First-principles data

At the r2SCAN+rVV10 level, AtI7Pb4 (No. 8) shows a hole mass (harmonic mean over directions) of 0.878 m_e.

At the DFT (r2SCAN) level, Ba3SrNb2O9 (P-3m1) (+2.25% shear strain between [0001] and [11-20]) (remark: doubtful) shows an electron effective mass of 0.88 electron masses.